We ran r2SCAN on tetragonal hafnium iron platinum antimonide (Hf2FePtSb2) [I-42d] and found that its second-order elastic constant C13 is 98.24 GPa, its second-order elastic constant C33 is 260.6 GPa, its second-order elastic constant C44 is 75.50 GPa, its Hill-averaged Poisson ratio is 0.287, its longitudinal acoustic velocity (polycrystalline average) is 4.623 km s⁻¹ and its polycrystalline transverse sound velocity is 2.527 km s⁻¹.
When rhombohedral sodium yttrium thallium chloride (NaYTl2Cl6) [R-3] is calculated with PBEsol, the second-order elastic constant C13 is 11.77 GPa, the second-order elastic constant C33 is 18.58 GPa, the second-order elastic constant C44 is 6.89 GPa, the Hill-averaged Poisson ratio is 0.344, the longitudinal acoustic velocity (polycrystalline average) is 2.397 km s⁻¹ and the polycrystalline transverse sound velocity is 1.168 km s⁻¹.
We ran PBEsol on Fe2PdB2 [P4/mbm] and found that its second-order elastic constant C13 is 191.2 GPa, its second-order elastic constant C33 is 297.8 GPa, its second-order elastic constant C44 is 151.9 GPa, its max. atomic spin moment ms is 1.796 μ_B, its Hill-averaged Poisson ratio is 0.330 and its longitudinal acoustic velocity (polycrystalline average) is 6.557 km s⁻¹.
We ran PBEsol on WRu2Al [P4/mmm] and found that its second-order elastic constant C13 is 224.3 GPa, its second-order elastic constant C33 is 366.1 GPa, its second-order elastic constant C44 is 170.9 GPa, its Hill-averaged Poisson ratio is 0.292, its longitudinal acoustic velocity (polycrystalline average) is 6.002 km s⁻¹ and its polycrystalline transverse sound velocity is 3.256 km s⁻¹.
When tetragonal TiSiC2 [P-4m2] is calculated with AM05, the second-order elastic constant C13 is 138.3 GPa, the second-order elastic constant C33 is 303.4 GPa, the second-order elastic constant C44 is 45.24 GPa and the Hill-averaged Poisson ratio is 0.365.
When Nb7Fe6 [R-3m] is calculated with PBEsol, the second-order elastic constant C13 is 154.4 GPa, the second-order elastic constant C33 is 262.5 GPa, the second-order elastic constant C44 is 62.25 GPa, the max. atomic spin moment ms is 1.159 μ_B, the Hill-averaged Poisson ratio is 0.344 and the longitudinal acoustic velocity (polycrystalline average) is 5.880 km s⁻¹.
When VMnGa [I4mm] is calculated with r2SCAN, the second-order elastic constant C13 is 141.0 GPa, the second-order elastic constant C33 is 278.9 GPa, the second-order elastic constant C44 is 106.7 GPa, the Hill-averaged Poisson ratio is 0.284, the longitudinal acoustic velocity (polycrystalline average) is 6.529 km s⁻¹ and the polycrystalline transverse sound velocity is 3.587 km s⁻¹.
When rhombohedral Ba-Cu-In compound BaCu2In [R-3m] is calculated with PBEsol, the second-order elastic constant C13 is 19.50 GPa, the second-order elastic constant C33 is 65.60 GPa, the second-order elastic constant C44 is 10.89 GPa, the Hill-averaged Poisson ratio is 0.322, the longitudinal acoustic velocity (polycrystalline average) is 3.431 km s⁻¹ and the polycrystalline transverse sound velocity is 1.760 km s⁻¹.